## MnCo2In [Fm-3m]
HSEsol results
remark: doubtful
bulk modulus B: 104 GPa

## RbTlSe (rubidium thallium selenide) [R3m, no. 160]
HSE06 results
bulk modulus B: 13 GPa

## Nb-Mn-Fe-Sn compound NbMnFeSn [F-43m, no. 216]
HSE06 results
bulk modulus B: 225 GPa

## Ba2RhTaO6 (barium rhodium tantalum oxide) [Fm-3m, no. 225]
r2SCAN results
bulk modulus B: 178 GPa

## ZrNb2Mo [P4/mmm]
HSE06 results
bulk modulus B: 159 GPa

## Hf2V3Ni [R-3m]
PET-OMat-S (machine-learned potential) results
bulk modulus B: 142 GPa

## ZrRuCl6 (zirconium ruthenium chloride) [P31m, no. 157]
rVV10 results
bulk modulus B: 19 GPa

## Al4SeS3H4 [P1, no. 1]
rVV10 results
bulk modulus B: 19 GPa

## La3Y3InGa2Ge3 [C2, no. 5]
PBEsol results
bulk modulus B: 68 GPa

## Ta-Rh-Ga compound TaRh2Ga [P4/mmm, no. 123]
PBEsol results
bulk modulus B: 240 GPa

## zinc-blende ZnO
PBEsol results
bulk modulus B: 145 GPa
measured: ZnO (zincite, P63mc): bulk modulus = 142.6 GPa (single crystal, 298 K, adiabatic, constant electric field)

## YZrSnC (yttrium zirconium tin carbide) [P-3m1, no. 164]
HSE06 results
bulk modulus B: 108 GPa